Calculated properties

Mo(110), with half a layer of O in threefold hollows (2×1), O atom (in ClMoO2; bonded to Mo, and to 2 Mo of the surface) of the adsorbed product of the step MoO2Cl2 → MoO2Cl* + Cl*, coverage 0.89 per nm²
functional: r²SCAN on r²SCAN+rVV10 geometries
remark: the product may have lower forms
ground-state QTAIM charge of O: -1.02 e
q_Bader(O) with the core hole (hole charge included): -0.73 e
increase in the adsorbate's Bader electron population with the core hole (an overestimate of the charge transfer): 0.83

monoclinic Ga2O3, In–Zr defect pair (In_Ga–Zr_Ga), charge +1, on the Ga site with 6 O at 1.94 to 2.07 Å
functional: DFT-r2SCAN
average partial charge from Bader analysis of 2 oxygen atoms 1.4 Å away from the defect center: -1.34 e
average partial charge from Bader analysis of 2 oxygen atoms 2.5 Å away from the defect center: -1.30 e
average partial charge from Bader analysis of 2 oxygen atoms 2.6 Å away from the defect center: -1.31 e
Q_Ga (Bader, single atom at r = 2.7 Å from the defect centre): 2.00 e
Q_Ga (Bader, single atom at r = 2.8 Å from the defect centre): 2.00 e
average partial charge from Bader analysis of 2 oxygen atoms 3.3 Å away from the defect center: -1.31 e